First-principles data

Task: estimate the r2SCAN result for Pt2AgIn (#123).
Answer: electric field gradient V_zz at Ag -7.02 ×10²¹ V/m², electric field gradient asymmetry η at the silver nucleus 0.00, electric field gradient V_zz at In -3.87 ×10²¹ V/m², electric field gradient asymmetry η at the indium nucleus 0.00, absolute value of the nuclear quadrupole coupling constant of indium 72.3 MHz and highest ν_NQR(In) 12.0 MHz

Task: estimate the r2SCAN+U result for CuMoO4 (cupric molybdate) (#13).
Answer: electric field gradient V_zz at Cu 23.0 ×10²¹ V/m², electric field gradient asymmetry η at the copper nucleus 0.13, absolute value of the nuclear quadrupole coupling constant of copper 122 MHz, highest ν_NQR(Cu) 61.3 MHz, electric field gradient V_zz at Mo 12.6 ×10²¹ V/m² and electric field gradient asymmetry η at the molybdenum nucleus 0.71